Simulation summary

At the DFT (r2SCAN) level, an O vacancy close to the o-HfO₂(100)/a-SiO₂ heterointerface (o-HfO₂, d = 5.8 Å from interface 1, 3 Hf neighbours) (remark: one site in one model; shallow levels aren't counted) shows a stable charge state with the Fermi level at the VBM of orthorhombic HfO₂ of 2 e and a stable charge state with the Fermi level at the CBM of orthorhombic HfO₂ of -2 e.